Simulation summary

Calculations on the band of the scissor of CH2 bonded to C and N (mixed with the antisymmetric deformation of CH3 bonded to C; 3 modes per cell) at the reacting site after the step Si-H* + Hf(NEt2)4 → Si-Hf(NEt2)3* + HNEt2 on Si(100)-(2×1), with one H on each dimer atom (1.2 nm² cell) with r2SCAN+rVV10 (remark: the product may have lower forms) yield a minimum harmonic wavenumber among the band's modes of 1486 1/cm and a max. harmonic freq. in the band of 1503 1/cm.
With r2SCAN+rVV10, we obtain for the band of the C-H stretch of CH bonded to two C and Ru (5 modes per cell) at the reacting site before the step O-Ru(C5H5)* + H2O + H2O → O-Ru(OH)* + CpH + H2O (earlier: RuCp2 binds at O-H and loses Cp as CpH) on hydroxylated α-cristobalite SiO₂(101) (single silanols, 4.9 OH/nm²) (A_cell = 1.6 nm²) (remark: such values missed their lab check in r2SCAN+rVV10) a minimum harmonic wavenumber among the band's modes of 3195 1/cm and a max. harmonic freq. in the band of 3223 1/cm.
Calculations on the band of the antisymmetric C-H stretch of CH3 bonded to Ga (2 modes per cell) at the reacting site after the step AlMe2* → AlMe* + Me* (earlier: AlMe3 monomer dissociates at its bond to Me) on bare amorphous InGaZnO₄ (A_cell = 1.2 nm²) with r2SCAN+rVV10 (remark: such values missed their lab check in r2SCAN+rVV10; one small patch, and a learned potential made the glass; the product may have lower forms) yield a minimum harmonic wavenumber among the band's modes of 3114 1/cm and a max. harmonic freq. in the band of 3135 1/cm.